## bare W(110), surface W atom (bonded to H and 10 W; level with the adsorbate-free surface's top heavy atom; one of 6 alike) beside reacted AsH3 (split into As (on W) and 3 × H (on W)), coverage 0.88 per nm²
r2SCAN ΔSCF on r2SCAN+rVV10 geometries results
remark: its lab check passed, but had no case like this; other products may be lower
core-level W 4f7/2 binding energy (from the Fermi level, calibrated to one measured line): 31.19 eV
core-level W 4f7/2 binding-energy shift (relative to the substrate's own line): -0.20 eV
initial-state part of the W 4f7/2 shift (relative to the substrate's own line): -0.09 eV
final-state (screening) part of the W 4f7/2 shift (relative to the substrate's own line): -0.11 eV